Formula & System & Theory & Calculated max. energy gap near E$_{F}$ [eV] & Calculated electronic gap between occupied and empty levels [eV] \\
\hline
thortveitite-type O$_{7}$Sc$_{2}$Si$_{2}$ & Pb-for-Si substitution ($\mathrm{Pb_{Si}}$), 1 in 6 & DD-r²SCANH & 6.145 & 6.145 \\